amorphous indium-zinc oxide (1:1 In:Zn), In atom (neighbours O at 2.00, 2.11, 2.20 and 2.23 Å; H at 1.84 Å; nearest metal Zn at 3.17 Å; 1.84 Å from the defect) at an O vacancy holding two H (charge +2; as one H on metal and a hydroxyl; the missing O was bonded to 4 In; nearest metals In at 1.9 Å, In at 2.2 Å, In at 2.3 Å, In at 2.3 Å and Zn at 3.5 Å) by r2SCAN ΔSCF (remark: not checked against measurements; a learned potential made the glass; without the cell's charged background, about 0.2 eV higher per unit of positive charge) -> In 3d core-level binding energy shift relative to the In average in the defect-free film 0.32 eV
CH2CHCHC(ads) on Ru(0001) by optB88-vdW//rev-vdW-DF2 (remark: the same calculation in rev-vdW-DF2 missed its lab check) -> formation energy ΔEf with respect to gaseous CH4 and H2 2.96 eV
AlN(0001) with 75% of the surface Al atoms bearing NH2 and 25% bearing NH3, reaction N-H* + MoCl5 → N-MoCl4* + HCl, surface cell area 1.00 nm² by rev-vdW-DF2//r2SCAN+rVV10 (remark: r2SCAN+rVV10 missed its lab check on barriers; a lower path may exist; a proton moves first, over the path's highest saddle; other bonds change too; the polar slab has an unscreened field) -> transition-state energy (relative to the separated reactants, after a proton's move) -0.50 eV
α-cristobalite SiO2(101) with 4.9 single silanols per nm², band of the O-H stretch of hydrogen-bonded OH bonded to Si (the lower in wavenumber of 2 such; one mode per cell) at the reacting site before the step O-Hf(C5H5)(NMe2)2* → O-HfH(C5H5)(NMe2)* + MeN=CH2 (earlier: HfCp(NMe2)3 binds at O-H and loses NMe2 as HNMe2), 1.6 nm² cell by r2SCAN+rVV10 -> average length of the stretching bonds 1.023 angstrom, Cartesian harmonic force constant k coupling the two atoms along their bond 25.3 eV/Å², d(H···N) 1.65 angstrom
bare (110) face of molybdenum, tetraisopropoxohafnium adsorbed, surface cell area 1.54 nm² by RPBE//r2SCAN+rVV10 (remark: not checked against measurements) -> molecular adsorption energy, E(surface + molecule) − E(surface) − E(molecule) 0.21 eV
Sc-Cd compound ScCd3 in P63/mmc, relaxed using the r2SCAN functional by r2SCAN + Boltzmann transport with a constant relaxation time (remark: this method missed its lab check on Hall coefficients for a constant mean free path; the mean Hall coefficient's sign depends on the scattering that is assumed) -> ordinary Hall effect (OHE) coefficient in a weak a-axis magnetic field at 295 K (negative for electrons) -0.785 ×10⁻¹⁰ m³/C, low-field ordinary RH (295 K, H ∥ c) 0.584 ×10⁻¹⁰ m³/C, directionally averaged low-field Hall coefficient R0 at T = 295 K -0.328 ×10⁻¹⁰ m³/C
the gas-phase ion-pair formation e⁻ + GaMe(CF3) → Ga(CF3)⁺ + CH3⁻ + e⁻ by B2GP-PLYP-D3(BJ)//ωB97X-D3(BJ) (remark: not checked against measurements) -> 0 K thermochemical threshold energy 9.83 eV
H-terminated Si(100)-(2×1), one H per surface dimer atom, reaction Mo(MeCp)(CO)2(NO) → Mo(CO)2(NO)* + MeCp* (opening one of the surface's Si-Si bonds; Mo(MeCp)(CO)2(NO) = dicarbonyl(methylcyclopentadienyl)(nitrosyl)molybdenum), surface cell area 1.18 nm² by r2SCAN+rVV10 -> length of the new Mo-Si bond in the product 2.53 angstrom, length of the new C-Si bond in the product 1.92 angstrom